[r2SCAN+SOC] Al3CuAg(11-20) surface (P-3m1), 8.4 Å thick film (remark: doubtful: it includes the strain energy of another functional's geometry): surface energy = 0.90 J/m²